Simulation summary

| Formula | Case | Theory | Energy relative to the unstrained structure [meV per atom] | Tension-positive uniaxial stress [GPa] |
|---|---|---|---|---|
| anti-K2NiF4-type K4OBr2 | uniaxial [110] strain of +1% | vdW-DF-cx | 0.237 | 0.241 |